{"compound": "reaction Hf(N(CH3)2)Cp(NH)* → Hf(HN(CH3)2)CpN* on Hf/N-terminated HfN(100)", "method": "harmonic transition-state theory on RPBE//rev-vdW-DF2", "decadic logarithm of the forward rate coefficient in s⁻¹ at 200 °C": -11.3, "decadic logarithm of the forward rate coefficient in s⁻¹ at 300 °C": -6.9, "decadic logarithm of the forward rate coefficient in s⁻¹ at 400 °C": -3.9, "decadic logarithm of the backward rate coefficient in s⁻¹ at 300 °C": 8.2}
{"compound": "amorphous ternary oxide containing indium and zinc in a mole ratio of 1 to 2", "system": "O atom (neighbours Zn at 1.92 Å (which has 3 O), Zn at 1.96 Å (4 O), Zn at 2.03 Å (4 O), Zn at 2.06 Å (5 O); 2.75 Å from the defect) at an O vacancy (charge +2; the missing O was bonded to 1 In and 3 Zn; nearest metals In at 2.3 Å, Zn at 2.4 Å, Zn at 2.5 Å, Zn at 2.7 Å and Zn at 3.3 Å)", "method": "r2SCAN with a full core hole", "remark": "such values missed their lab check; a learned potential made the glass", "ΔE_onset (O K-edge XAS, relative to the same atom without the defect) [eV]": -0.17, "change in oxygen K-edge X-ray absorption centroid energy from that of the same atom without the defect [eV]": -0.12}